Calculations on BaNb2O6 in Pbam with r2SCAN yield a formation energy of -3.12 eV/atom.

With r²SCAN+rVV10, we obtain for RhSbO₄ in P2₁/c a formation energy of -1.36 eV/atom.

Calculations on YZn₂Sn₂ in Cmcm with PET-OMat-S (machine-learned potential) yield a formation energy of -0.38 eV/atom.

Calculations on Ta3NbIr8 in P1 with r2SCAN yield a formation energy of -0.65 eV/atom.